Computed values

When Bi at the coincidence boundary between Cu (001) and TiN (001) (one solute atom per 0.83 nm², matched at 13:9 surface cells, rotated by 33.7°, TiN strained by 1.5% and 1.5%) is calculated with r2SCAN meta-GGA (remark: not checked against measurements; an idealized interface, with no sites tried inside the TiN), the lowest segregation energy, referenced to a substitutional site in bulk Cu (negative values favour segregation) is -1.29 eV.
When zirconium at the [1-10] tilt Σ11 (332) symmetric coincidence-site-lattice grain boundary in FCC Cu (substituting for Cu 1.1 Å from the boundary plane, one solute atom per 1.20 nm²) is calculated with r2SCAN meta-GGA (remark: this method missed its lab check), the energy change on moving the solute from a substitutional site in bulk Cu to the segregation site is -0.71 eV.
When Nb at the coincidence interface of Cu(111) with Ru(0001) (one solute atom per 0.72 nm², matched at 13:12 surface cells, rotated by 16.1°, Ru strained by -2.7% and -2.7%) is calculated with DFT (PBEsol) (remark: not checked against measurements; an idealized interface, with no sites tried inside the Ru), the lowest segregation energy, referenced to a substitutional site in bulk Cu (negative values favour segregation) is -1.29 eV.